Calculated properties

(10-10)-oriented α-UO3 surface in P-3m1, #164, thickness t = 16.3 Å | DFT-PBEsol | ionization energy 7.3 eV
Pb2Bi2S5 in P-3m1, sheet, 1 layer | rev-vdW-DF2 | ionization energy 6.4 eV
(100)-oriented t-HfO2 surface, thickness t = 8.9 Å | WC (remark: doubtful: the cell's symmetry or starting geometry may have kept it from a lower structure) | ionization energy 5.1 eV
(100)-oriented Pb7S3Se4 surface in C2/m, #12, thickness t = 8.6 Å | DFT-r2SCAN | ionization energy 4.6 eV
(100)-oriented BaSrMgAs2 surface in Cmc2_1, #36, thickness t = 6.8 Å | DFT-PBEsol | ionization energy 3.4 eV
(010)-oriented ordered CdSe0.5Te0.5 surface in Pmn2_1, #31, thickness t = 8.9 Å | TPSS | ionization energy 5.5 eV
(100)-oriented zircon-type GdVO4 surface, thickness t = 10.8 Å | DFT-PBEsol | ionization energy 7.2 eV
HfZr2TiS8 in Pm, sheet, 2 layers | HISS | ionization energy 7.3 eV